Computed values

Q: What does r²SCAN give for wurtzite ZnS (space group P63mc)?
A: The conduction band edge slope dE_c/dT at room temperature with fixed lattice parameters is -0.28 meV/K, the conduction band edge shift due to zero-point motion in a fixed cell is -50 meV and the conduction band edge shift at room temperature (fixed lattice) is -108 meV.

Task: estimate the r²SCAN result for orthorhombic Sr₃SiO (space group Pnma, No. 62).
Answer: conduction band edge slope dE_c/dT at room temperature with fixed lattice parameters 0.00 meV/K, conduction band edge shift due to zero-point motion in a fixed cell -18 meV and conduction band edge shift at room temperature (fixed lattice) -15 meV

Task: estimate the r²SCAN result for 3R-molybdenum sulfide selenide.
Answer: VBM shift per unit temperature at room temperature excluding lattice expansion 0.00 meV/K, zero-point shift ΔE_VBM without lattice expansion 3 meV and valence band edge shift at room temperature (fixed lattice) 3 meV

Q: What does r²SCAN give for monoclinic InCuTeS (space group Cc, No. 9)?
A: The conduction band edge slope dE_c/dT at room temperature with fixed lattice parameters is -0.14 meV/K, the conduction band edge shift due to zero-point motion in a fixed cell is -17 meV and the conduction band edge shift at room temperature (fixed lattice) is -49 meV.